## ordered Hf0.5Zr0.5 (P-6m2), (0001) in-plane biaxial strain of +3%
PET-MAD-S 1.6 (machine-learned potential) results
lowest ω_opt(Γ) (< 0 if imaginary): 94.60 cm^-1

## PbGeCTe (R3m), on the lattice of PbSiCTe
rVV10 results
lowest ω_opt(Γ) (< 0 if imaginary): 46.21 cm^-1